DFT results

| compound | space group | case | method | PBEsol energy relative to the lower-energy structure in its trial report [meV atom⁻¹] |
|---|---|---|---|---|
| wadsleyite (dimagnesium silicate) | Imma | compare: structure | PBEsol against the same structure relaxed again | 38 |